DFT results

Sn-doped Σ5 (210)[001] symmetric tilt grain boundary of bcc Mo, one solute per 0.89 nm² of boundary area by r2SCAN meta-GGA (remark: this method missed its lab check) → segregation energy at the most stable site, relative to a substitutional site in bulk Mo (negative = favorable segregation) -0.92 eV